Calculated properties

MnFe [P-6m2], (11-20) surface, 4.9 Å film / MEAM (force field) / surface energy γ 1.90 J/m²
Sr2Pd(100) slab [I4/mcm], thickness t = 14.9 Å / HSE06 (remark: doubtful: it includes the strain energy of another functional's geometry) / surface energy γ 0.31 J/m²
CaTl3(111) slab [Pm-3m], thickness t = 5.5 Å / r2SCAN / surface energy γ 0.43 J/m²
Mg2AuAg(110) slab [Fm-3m], thickness t = 9.2 Å / WC (remark: doubtful: it includes the strain energy of another functional's geometry) / surface energy γ 0.98 J/m²
NaAcPb2S4(100) slab [I4/mmm], thickness t = 8.9 Å / r2SCAN+SOC (remark: doubtful: it includes the strain energy of another functional's geometry) / surface energy γ 0.39 J/m²
Mg2La8In(001) slab [C2/m], thickness t = 15.2 Å / PBEsol / surface energy γ 0.95 J/m²
CaScSe2(110) slab [P4/mmm], thickness t = 8.4 Å / MACE-MPA-0 (machine-learned potential) / surface energy γ 0.35 J/m²
Ni3Si4(11-20) slab [R-3m], thickness t = 9.0 Å / LDA (remark: doubtful: it includes the strain energy of another functional's geometry) / surface energy γ 1.95 J/m²